Simulation summary

We ran r2SCAN on asymmetric CSL boundary of fcc Cu with an O interstitial, Σ75, 52.2°, (3 -4 0)/(2 -11 10) (rank 2 among 96 sites, lowest MLIP energy first, solute density 1.04 nm⁻²) (remark: not checked against measurements) and found that its segregation energy, E_seg = E(segregated) − E(most stable site in bulk Cu) is -1.16 eV.